Calculated properties

r2SCAN run on Mg3WN4 (Pmn21) finished: bulk elastic modulus = 130 GPa
r2SCAN run on Ga2FeSc6 (P-62m, #189) finished: atomic volume = 20.6 Å³/atom
r²SCAN+rVV10 run on ordered ZnTe0.5Se0.5 (P-4m2, #115) finished: calculated direct gap Eg,dir with spin-orbit coupling included = 1.24 eV [experiment: ZnTe0.5Se0.5 (alloy, F-43m): band gap = 2.12 eV]
r²SCAN+rVV10 run on C8H10N4 (P21/c, #14) finished: E above hull = 131 meV per atom, cohesive energy per atom = 4.83 eV/atom, theoretical density = 1.51 g/cm^3
r²SCAN+U run on RaNiCm2O5 (Immm) finished: EFG Vzz (Ra) = -27.3 ×10²¹ V/m², EFG asymmetry parameter η at the Ra site = 0.82, EFG Vzz (Ni) = -11.4 ×10²¹ V/m², EFG asymmetry parameter η at the Ni site = 0.05, absolute value of the nuclear quadrupole coupling constant of nickel = 44.8 MHz, highest NQR transition frequency for Ni = 22.4 MHz
r2SCAN run on In2Pt2IrSc5 (P4/mbm, #127) finished: Bader volume averaged over Sc sites = 11.6 Å^3, Bader volume averaged over Ir sites = 32.5 Å^3, Bader volume averaged over Pt sites = 27.7 Å^3, Bader volume averaged over In sites = 29.6 Å^3
r²SCAN+U run on MnMg2SbO6 (P1, #1) finished: dNN(Mn–O) = 1.91 angstrom, dNN(Sb–O) = 1.93 angstrom, dNN(Mg–O) = 2.00 angstrom
r²SCAN+rVV10 run on Bi6IrRh (P-1, #2) finished: dNN(Rh–Bi) = 2.70 angstrom, dNN(Ir–Bi) = 2.73 angstrom